Computed values

Task: estimate the r2SCAN result for Sc3CoZn (space group Fmmm).
Answer: C11 169 GPa, C12 38.2 GPa, C13 39.3 GPa, C22 114 GPa, C23 55.0 GPa and C33 135 GPa

Task: estimate the r2SCAN result for Sn4Zn3Ba2Ge (space group P-4m2, #115).
Answer: C11 69.1 GPa, C12 47.8 GPa, C13 32.7 GPa, C33 83.2 GPa, C44 35.0 GPa and C66 23.3 GPa

Task: estimate the r2SCAN result for OsZnBa2O6 (space group Fm-3m, #225).
Answer: C11 194 GPa, C12 119 GPa and C44 85.4 GPa

Task: estimate the r2SCAN+rVV10 result for C29H29NO8S2 (space group P1).
Answer: C44 4.9 GPa, C55 3.9 GPa, C66 1.7 GPa, C14 0.3 GPa, C15 0.3 GPa and C16 0.9 GPa

Q: What does r2SCAN+U give for Fe7(AsO4)6 (space group P-1)?
A: The C11 is 223 GPa, the C12 is 74.3 GPa, the C13 is 66.0 GPa, the C22 is 174 GPa, the C23 is 67.1 GPa and the C33 is 135 GPa.

Task: estimate the r2SCAN result for CsCO2N5 (space group C2/c, #15).
Answer: C11 21.8 GPa, C12 14.5 GPa, C13 11.3 GPa, C22 23.2 GPa, C23 7.9 GPa and C33 24.8 GPa

Q: What does r2SCAN give for Zn7NiY2 (space group P-4m2, #115)?
A: The C11 is 94.8 GPa, the C12 is 83.4 GPa, the C13 is 88.5 GPa, the C33 is 107 GPa, the C44 is 36.0 GPa and the C66 is 41.2 GPa.

Task: estimate the r2SCAN+U result for ScHfV2O6 (space group P1).
Answer: C11 309 GPa, C12 150 GPa, C13 134 GPa, C22 300 GPa, C23 136 GPa and C33 265 GPa

Q: What does r2SCAN+rVV10 give for Rh2PdTe6 (space group C2/m, #12)?
A: The C46 is 4.8 GPa.

Q: What does r2SCAN give for RbEr2Cu3S5 (space group Cmcm)?
A: The C11 is 138 GPa, the C12 is 48.4 GPa, the C13 is 16.7 GPa, the C22 is 109 GPa, the C23 is 30.8 GPa and the C33 is 121 GPa.

Task: estimate the r2SCAN+rVV10 result for HgC2NH2I2 (space group P-1, #2).
Answer: C24 -2.1 GPa, C25 -1.9 GPa, C26 -1.6 GPa, C34 -0.2 GPa, C35 1.7 GPa and C36 1.0 GPa

Q: What does r2SCAN+rVV10 give for C14H20N2O10 (space group P-1, #2)?
A: The C11 is 26.7 GPa, the C12 is 11.8 GPa, the C13 is 11.6 GPa, the C22 is 45.0 GPa, the C23 is 8.0 GPa and the C33 is 24.1 GPa.

Q: What does r2SCAN give for Ru2La2Si (space group C2/c, #15)?
A: The C11 is 138 GPa, the C12 is 68.2 GPa, the C13 is 86.7 GPa, the C22 is 89.9 GPa, the C23 is 87.9 GPa and the C33 is 167 GPa.

Task: estimate the r2SCAN result for Ti3Pt2Zn2 (space group Cmmm).
Answer: C44 38.4 GPa, C55 93.1 GPa and C66 105 GPa

Task: estimate the r2SCAN result for Dy4Na5Si4O16F (space group I-4, #82).
Answer: C16 -6.9 GPa

Q: What does r2SCAN give for Pd4Zr3Ge4 (space group Immm, #71)?
A: The C44 is 72.4 GPa, the C55 is 65.1 GPa and the C66 is 92.6 GPa.

Task: estimate the r2SCAN+rVV10 result for C6H8CdN10S2 (space group P21/c, #14).
Answer: C46 -2.6 GPa

Q: What does r2SCAN give for Ga2PdNi3La2 (space group P3m1, #156)?
A: The C11 is 161 GPa, the C12 is 74.3 GPa, the C13 is 59.7 GPa, the C33 is 115 GPa, the C44 is 22.5 GPa and the C14 is 3.3 GPa.

Q: What does r2SCAN give for Sc5CoGa2 (space group Pbam)?
A: The C11 is 109 GPa, the C12 is 42.6 GPa, the C13 is 63.9 GPa, the C22 is 141 GPa, the C23 is 55.2 GPa and the C33 is 129 GPa.

Q: What does r2SCAN give for Zr3GeSi (space group Cmmm, #65)?
A: The C11 is 252 GPa, the C12 is 85.4 GPa, the C13 is 86.8 GPa, the C22 is 243 GPa, the C23 is 88.8 GPa and the C33 is 195 GPa.

Q: What does r2SCAN+U give for manganite (MnO2H)?
A: The C46 is -12.4 GPa.

Q: What does r2SCAN+rVV10 give for Sr4BaS5 (space group Immm, #71)?
A: The C44 is 24.9 GPa, the C55 is 51.3 GPa and the C66 is 24.9 GPa.

Task: estimate the r2SCAN result for NbB (space group Pnma).
Answer: C11 519 GPa, C12 161 GPa, C13 141 GPa, C22 546 GPa, C23 131 GPa and C33 526 GPa

Q: What does r2SCAN give for In3Ag2PtY3 (space group P-62m, #189)?
A: The C11 is 141 GPa, the C12 is 55.5 GPa, the C13 is 73.5 GPa, the C33 is 99.6 GPa and the C44 is 55.3 GPa.

Q: What does r2SCAN+rVV10 give for K2CaZr(C2O4)4·8H2O (space group I-4, #82)?
A: The C11 is 86.2 GPa, the C12 is 18.5 GPa, the C13 is 16.8 GPa, the C33 is 41.1 GPa, the C44 is 12.2 GPa and the C66 is -0.2 GPa.

Task: estimate the r2SCAN+rVV10 result for C2H10CeCl3O3 (space group P-1, #2).
Answer: C45 -0.1 GPa, C46 0.7 GPa and C56 -0.4 GPa

Task: estimate the r2SCAN result for Ga4AuY5 (space group P4/mmm, #123).
Answer: C11 102 GPa, C12 60.7 GPa, C13 59.3 GPa, C33 102 GPa, C44 49.4 GPa and C66 48.3 GPa

Task: estimate the r2SCAN result for Ga2InLa2 (space group Cmmm, #65).
Answer: C44 42.7 GPa, C55 55.9 GPa and C66 41.4 GPa

Q: What does r2SCAN give for Ca3Zn2Si4 (space group C2/m)?
A: The C46 is -14.7 GPa.

Q: What does r2SCAN give for GeSi (space group C2/m, #12)?
A: The C44 is 43.0 GPa, the C55 is 61.3 GPa, the C66 is 61.2 GPa, the C15 is -0.3 GPa, the C25 is -0.1 GPa and the C35 is -1.2 GPa.

Task: estimate the r2SCAN+rVV10 result for Cs2MnP2Se6 (space group P21/c).
Answer: C46 0.7 GPa

Task: estimate the r2SCAN result for TiFeRuIr (space group F-43m).
Answer: C11 388 GPa, C12 168 GPa and C44 127 GPa